First-principles data

formula  space group  functional  result
tetragonal ZrSiTe  P4/nmm, tetragonal  r2SCAN+rVV10  rms vibrational amplitude of zirconium in the c direction at 298 K 0.076 Å; rms vibrational amplitude of zirconium in a direction perpendicular to c at 298 K 0.065 Å; rms vibrational amplitude of silicon in the c direction at 298 K 0.080 Å; rms vibrational amplitude of silicon in a direction perpendicular to c at 298 K 0.076 Å; rms vibrational amplitude of tellurium in the c direction at 298 K 0.089 Å; rms vibrational amplitude of tellurium in a direction perpendicular to c at 298 K 0.072 Å
triclinic AgCo₂F₆  P1̄, triclinic  r2SCAN+U  rms displacement of F along the a axis at 298 K 0.132 Å; u_rms(F) along b at 298 K 0.123 Å; rms vibrational amplitude of fluorine in the c direction at 298 K 0.115 Å